Computed values

With r2SCAN+rVV10, we obtain for a (201)-oriented surface of monoclinic Ga5As3Te3 [Pc, No. 7] an E_surf of 0.68 J/m^2.

Calculations on Zr3AlN [Pm-3m] with a learned potential, harmonic, on a structure that the potential relaxed and DFT didn't yield a lowest Γ-point optical phonon frequency from a machine-learned potential (negative if imaginary) of 119 cm-1, a highest zone-centre mode wavenumber from an ML force field neglecting LO/TO splitting of 564 cm-1, a phonon ω_min over cell-doubling q (ML potential, < 0 if imaginary) of -105 cm-1, a most negative phonon frequency (MLIP, 0 if no imaginary modes) of -105 cm-1 and a highest phonon wavenumber calculated with a machine-learning force field of 568 cm-1.

Calculations on tetragonal Y4CBi2 [I4/mmm, No. 139] with r2SCAN+rVV10 yield a mass density of 7.07 g/cm³, an energy above the lowest-energy combination of other phases of 6 meV/atom, a cohesive energy per atom of 5.15 eV/atom and a DOS at EF of 0.75 per eV per atom.

With DFT-r2SCAN, we obtain for monoclinic LiNb10O18 [P21/c, No. 14] a width of the photon-energy interval showing hyperbolic behaviour of 0.00 eV, a CIELAB chroma C*ab of 10, a L* of 62, a CIE a* of -3, a b* color value (+ yellow, − blue) of 9 and a lowest plasma energy ħω_p over all polarisations of 0.81 eV.

Calculations on tetragonal CuHg2AlS4 [I-42m, No. 121] (temperature: 300) with DFT-r2SCAN yield a highest principal lattice thermal conductivity (LTC) at room temperature from an r2SCAN phonon BTE calculation of 1.01 W/(m·K), an isotope-pure κph at room temperature, averaged over directions (BTE, r2SCAN) of 0.87 W/(m·K), a four-phonon (4ph) share of scattering among the phonons responsible for heat transport at room temperature from the Peierls–Boltzmann equation in r2SCAN of 39.6 %, a phonon mean free path at which the normalized cumulative κL reaches 0.5 (BTE with r2SCAN, T = 300 K) of 7.0 nm, a lattice contribution to the thermal conductivity along a at room temperature (Boltzmann transport, r2SCAN functional) of 1.01 W/(m·K) and a κL along b at room temperature (r2SCAN, phonon BTE) of 1.01 W/(m·K).

Calculations on hexagonal In2Se2S [P61, No. 169] with DFT-r2SCAN yield a Debye velocity vD of 1.85 km s⁻¹, a longitudinal sound velocity along the fastest direction of 3.03 km s⁻¹, a minimum acoustic velocity v_min over all propagation directions of 1.54 km s⁻¹, a Zac (polycrystalline) of 14.6 MRayl and an amorphous limit of the lattice thermal conductivity at room temperature from the Cahill model of 0.37 W/(m·K).

Calculations on rhombohedral VFeCo4Ga2 [R-3m, No. 166] with r2SCAN, with a core hole yield a site-averaged cobalt 2p3/2 XPS binding energy calculated with a core hole of 778.48 eV and a ΔEB of Co 2p3/2 (max − min over sites) of 0.06 eV.

Calculations on rhombohedral CaHfBr6 [R-3, No. 148] with PBE0 (remark: without LO-TO splitting) yield a top zone-centre optical mode of 206 cm-1.

Calculations on cubic Y3GaN [Pm-3m, No. 221] with DFT-r2SCAN yield a reflectance contrast between polarisations at 633 nm of 0 points, a ⟨ε2^inter⟩ (λ = 800–2500 nm) of 5.1, a volume-normalized absorption cross-section of a small spherical particle in water, averaged over λ = 700–1350 nm of 1.9 μm² per μm³ and a volume-normalized absorption cross-section of a small spherical particle in water, averaged over λ = 400–700 nm of 15.9 μm² per μm³.

Experiment gives CaWO4 (I41/a) a bulk modulus of 78 GPa. Calculations on CaWO4 [I41/a] with DFT-r2SCAN yield an incompressibility of 85 GPa.

Calculations on cubic BaCuGa [P213, No. 198] with DFT-r2SCAN yield a net magnetic moment μ of 0.00 Bohr magnetons per atom.

With r2SCAN+U, we obtain for triclinic NiTaO3 [P-1, No. 2] an incompressibility of 107 GPa.